The reaction RuO4 → RuO3* + O* at a full inhibitor layer of thiophene (bound by thiophene → C4H4S*; 2.5 per nm²), less one molecule per cell, on pristine Ru(0001) (1.57 nm² cell) was studied in optB88-vdW//r2SCAN+rVV10 (remark: not checked against measurements; other bonds change too), where its ΔEr for forming the adsorbed products from the non-interacting reactants equals -4.02 eV.